Task: estimate the r²SCAN result for LaPt₃Au₂ (space group P6/mmm).
Answer: imaginary part of the interband dielectric function at 3 eV 11 and imaginary part of the interband dielectric function at 5 eV 6.3

Q: What does r²SCAN give for Sc₈As₃P₃S (space group R3̄m)?
A: The imaginary part of the interband dielectric function at 3 eV is 10 and the imaginary part of the interband dielectric function at 5 eV is 8.2.

Task: estimate the r²SCAN result for CoIr3 (space group Pmm2).
Answer: imaginary part of the interband dielectric function at 3 eV 23 and imaginary part of the interband dielectric function at 5 eV 8.9

Q: What does r2SCAN+rVV10 give for Ca₃GaP (space group Pnma)?
A: The imaginary part of the interband dielectric function at 3 eV is 6.3 and the imaginary part of the interband dielectric function at 5 eV is 5.5.

Task: estimate the r²SCAN result for NbCoNiRh (space group Pmmm).
Answer: imaginary part of the interband dielectric function at 0.5 eV 23, imaginary part of the interband dielectric function at 0.75 eV 23, imaginary part of the interband dielectric function at 1 eV 26, imaginary part of the interband dielectric function at 1.25 eV 38, imaginary part of the interband dielectric function at 1.5 eV 48 and imaginary part of the interband dielectric function at 2 eV 47

Q: What does r²SCAN give for BaGe3 (space group I4/mmm)?
A: The imaginary part of the interband dielectric function at 3 eV is 16 and the imaginary part of the interband dielectric function at 5 eV is 6.8.

Task: estimate the r²SCAN result for Sc₈RuCu₂ (space group C2/m).
Answer: imaginary part of the interband dielectric function at 0.5 eV 47, imaginary part of the interband dielectric function at 0.75 eV 44, imaginary part of the interband dielectric function at 1 eV 34, imaginary part of the interband dielectric function at 1.25 eV 27, imaginary part of the interband dielectric function at 1.5 eV 22 and imaginary part of the interband dielectric function at 2 eV 19

Q: What does r²SCAN give for Cs2PtHg (space group P-3m1)?
A: The imaginary part of the interband dielectric function at 0.5 eV is 20, the imaginary part of the interband dielectric function at 0.75 eV is 6.5, the imaginary part of the interband dielectric function at 1 eV is 6.3, the imaginary part of the interband dielectric function at 1.25 eV is 4.8, the imaginary part of the interband dielectric function at 1.5 eV is 1.3 and the imaginary part of the interband dielectric function at 2 eV is 3.4.

Q: What does r2SCAN+rVV10 give for CaNi₄Bi₁₂ (space group Im3̄)?
A: The imaginary part of the interband dielectric function at 0.5 eV is 105, the imaginary part of the interband dielectric function at 0.75 eV is 61, the imaginary part of the interband dielectric function at 1 eV is 54, the imaginary part of the interband dielectric function at 1.25 eV is 47, the imaginary part of the interband dielectric function at 1.5 eV is 35 and the imaginary part of the interband dielectric function at 2 eV is 25.

Q: What does r²SCAN give for NpSi₂ (neptunium disilicide) (space group I4₁/amd)?
A: The imaginary part of the interband dielectric function at 3 eV is 15 and the imaginary part of the interband dielectric function at 5 eV is 11.

Task: estimate the r²SCAN result for Sr₃LaSi₈ (space group P4̄m2).
Answer: imaginary part of the interband dielectric function at 0.5 eV 43, imaginary part of the interband dielectric function at 0.75 eV 40, imaginary part of the interband dielectric function at 1 eV 38, imaginary part of the interband dielectric function at 1.25 eV 28, imaginary part of the interband dielectric function at 1.5 eV 20 and imaginary part of the interband dielectric function at 2 eV 14

Task: estimate the r²SCAN result for Zr₂CrZn (space group P4/mmm).
Answer: imaginary part of the interband dielectric function at 3 eV 17 and imaginary part of the interband dielectric function at 5 eV 8.5